1. Ni2Sn3, (0001)-cut slab, about 12 Å thick, with Ge for the outermost Sn: r²SCAN calculated band gap 0.00 eV